clean tungsten (110) surface, reaction Al(iBu)3 → Al(iBu)2* + iBu* (Al(iBu)3 = triisobutylaluminium) at a full inhibitor layer of aniline (bound by aniline → C6H6N* + ½ H2; 2.7 per nm²), less one molecule per cell,, 1.48 nm² surface unit cell, gas-phase pressure of 10 Pa by transition-state theory on rev-vdW-DF2//r2SCAN+rVV10 (remark: not checked against measurements; from a constrained structure, not a true saddle; the product can fall back, so it assumes a further step that takes 1 s; with estimated vibrations) -> log10 of the net turnover frequency in s⁻¹ at 150 °C, neglecting competing reactions 0.7, log10 of the net turnover frequency in s⁻¹ at 250 °C, neglecting competing reactions -0.9, log10 of the net turnover frequency in s⁻¹ at 350 °C, neglecting competing reactions -3.4
α-cristobalite SiO$_{2}$(101) surface with 4.9 Si-H groups per nm², bis(cyclopentadienyl)ruthenium adsorbed, cell footprint 1.63 nm² by r2SCAN+rVV10 -> change in the surface-normal dipole moment per cell on adsorption, positive if its positive end is on the vacuum side 0.05 e Å, adsorption-energy ZPE correction 0.03 eV, entropy of adsorption in the harmonic approximation at 250 °C and 1 bar -159 J/(mol K)
β-Si3N4(0001) with 6.0 OH and 6.0 NH per nm², carrying the product of O-H* + Mo(PhEt)2 → O-Mo(PhEt)(PhEt·H)*, reaction Mo(PhEt)(PhEt·H)* + H2 → MoH(PhEt)* + PhEt·H2, 1.50 nm² cell by r2SCAN+rVV10 (remark: not checked against measurements; a higher saddle may lie on the way; a lower path may exist; the reference surface relaxed to a lower form; the slab has a lower form; the surface rearranged as it relaxed) -> activation energy from the adsorbed state 1.05 eV, transition-state energy referenced to the reactants at infinite separation 0.98 eV
amorphous HfO$_{2}$ surface with an OH density of 6.7 nm⁻², reaction SiH3Cl → SiH3* + Cl*, 1.19 nm² surface unit cell, gas-phase pressure of 10 Pa by transition-state theory on r2SCAN+rVV10 (remark: this method missed its lab check on sticking probabilities; a lower path may exist; an adduct forms first, over the path's highest saddle; one patch of a glass that a learned potential made; other bonds change too; the product can fall back, so it assumes a further step that takes 1 s) -> log10 of the net turnover frequency in s⁻¹ at 150 °C, neglecting competing reactions 3.8, log10 of the net turnover frequency in s⁻¹ at 250 °C, neglecting competing reactions 1.2, log10 of the net turnover frequency in s⁻¹ at 350 °C, neglecting competing reactions -1.0, log10 of the net turnover frequency in s⁻¹ at 450 °C, neglecting competing reactions -2.6
O-terminated TiN(111) with 1 ML O on the sites of the next N layer and H on 1/3 of the O atoms, reaction O-[C6H11]* + Hf(NMe2)4 → O-Hf(NMe2)3* + [C6H11]NMe2 (Hf(NMe2)4 = tetrakis(dimethylamido)hafnium) at a full inhibitor layer of 3-hexyne (bound by hexyne + H* → C6H11*; 3.1 per nm²), less one molecule per cell,, 1.62 nm² surface unit cell, gas-phase pressure of 10 Pa by transition-state theory on optB88-vdW//r2SCAN+rVV10 (remark: not checked against measurements; a surface atom is drawn up, over an unknown barrier; from a constrained structure, not a true saddle; other bonds change too; the final products' energy is unknown; with estimated vibrations) -> log10 of the net turnover frequency in s⁻¹ at 150 °C, neglecting competing reactions -36.2, log10 of the net turnover frequency in s⁻¹ at 250 °C, neglecting competing reactions -30.3, log10 of the net turnover frequency in s⁻¹ at 350 °C, neglecting competing reactions -26.3
clean distorted cubic-phase TaN(100), reaction Si(nPr)(OMe)3 → C6H15O3Si* + H* (by C-H scission, on the surface's metal atoms; Si(nPr)(OMe)3 = trimethoxy(propyl)silane), cell footprint 1.54 nm² by r2SCAN+rVV10 (remark: not checked against measurements; a structure isn't fully relaxed; the ideal slab's distortion is peculiar to this cell) -> reaction energy from the separated reactants to the adsorbed products -3.63 eV
amorphous Al2O3 with 7.2 OH per nm², carrying the product of O-H* + Ru(acac)2(CO)2 → O-Ru(acac)(CO)2* + Hacac, H2 adsorbed, 2.22 nm² cell, gas at 10 Pa by transition-state theory on ωB97M-V//r2SCAN+rVV10 (remark: not checked against measurements; one patch of a glass that a learned potential made; the slab has a lower form) -> log10(θ) at adsorption-desorption equilibrium for the intact molecule, 250 °C, reactions ignored -2.6
(0001) surface of wurtzite CoO bearing 5.7 bridging OH groups per square nanometre, representing cobalt native oxide, bis(acetylacetonato)dicarbonylruthenium adsorbed, cell footprint 1.40 nm² by HSE06-D3(BJ)//r2SCAN+rVV10 (remark: not checked against measurements; a lower, reacted state exists) -> ΔE$_{ads}$ for the molecularly adsorbed state (negative = stable) -1.03 eV